hexagonal niobium disilicide (NbSi2) in P6222, solute Ge atoms, rich limits set by the pure elements or spontaneous vacancies, ignoring other compounds by r2SCAN (remark: this method missed its lab check) => equilibrium activation energy Q for diffusion via Si vacancies in the Nb-rich limit, measured from its lowest-energy site 2.28 eV, equilibrium activation energy for diffusion by the Si vacancy mechanism, relative to its most stable site (Si-rich limit) 3.08 eV